Calculated properties

Task: estimate the RPBE//rev-vdW-DF2 result for the reaction Al(C2H5)(EtCp)* → Al(C2H5)* + (EtCp)* on Al-terminated NiAl(100) (remark: an adsorbate's ring lies on the surface, and has nearly left its metal; no saddle, as the path falls straight to the products; the top lies below the separated reactants or products).
Answer: top of the proposed energy profile, referenced to the adsorbed reactant -0.02 eV

Q: What does rev-vdW-DF2 give for the reaction Al(CH3)2Cl* → Al(CH3)2* + Cl* on Al/Co-terminated CoAl(110) precovered with 6.6 Cl per nm² (0.91 nm² cell) (remark: this method missed its lab check on clean surfaces' barriers; an adsorbed state may be short-lived; the program warned about an electronic state; the layer rearranges into a higher form than its reference, and a lower one may exist; no saddle, and the path may rise further)?
A: The top of the proposed energy profile, referenced to the adsorbed reactant is 0.45 eV.

Task: estimate the r2SCAN+rVV10//rev-vdW-DF2 result for the reaction Mo(CH2CHCH2)Cp(CO)2* → Mo(CH2CHCH2)Cp(CO)* + CO* on Mo(110) precovered with 11.4 H per nm² (1.75 nm² cell) (remark: the same calculation in rev-vdW-DF2 missed its lab check on clean surfaces' barriers; an adsorbed state may be short-lived; the barrier may be far too high, as the top wasn't joined to the reactant; no saddle, as the path falls straight to the products).
Answer: top of the proposed energy profile, referenced to the adsorbed reactant 0.62 eV

Q: What does r2SCAN+rVV10//rev-vdW-DF2 give for decomposition of SiH3N(CH3)2* to N(CH3)2* + SiH3* on C54-structured TiSi2(111) with Si termination and a precoverage of 8.8 CH3/nm² (slab area 1.36 × 10⁻¹⁴ cm² per cell) (remark: the same calculation in rev-vdW-DF2 missed its lab check on clean surfaces' barriers; the surface itself rearranges; an adsorbed state may be short-lived; it may split as it lands; the barrier may be far too high, as the path may not begin at the reactant's lowest pose; the layer rearranges into a higher form than its reference, and a lower one may exist; may include a further rebuilding of the surface; the barrier may be far too high, as the top wasn't joined to the reactant; no saddle, as the path falls straight to the products)?
A: The top of the proposed energy profile, referenced to the adsorbed reactant is 2.13 eV.